NH3* dissociation into NH2* + H* on ScSi(010) (Sc/Si termination, c < a < b setting) by r²SCAN+rVV10//rev-vdW-DF2 (remark: the same calculation in rev-vdW-DF2 missed its lab check) => forward activation barrier from the adsorbed reactant 1.15 eV, transition-state energy relative to the gas-phase reactant 0.06 eV
Ti5Si3 (pentatitanium trisilicide) (#193), diffusion of interstitial Cd by r²SCAN (remark: a structure wasn't relaxed in its final electronic state) => μ(Cd) at the transition state 0 μ_B, relaxation volume ΔV_rel at the transition state 22.9 Å³, minimum Cd-Ti distance at the transition state 2.36 angstrom, minimum Cd-Si distance at the transition state 2.89 angstrom